Computed values

| compound | case | method | effective mass of electrons [mₑ] |
|---|---|---|---|
| demicheleite-(Br) (bismuth sulfobromide) | +2.25% uniaxial strain parallel to [010] | LDA | 0.36 |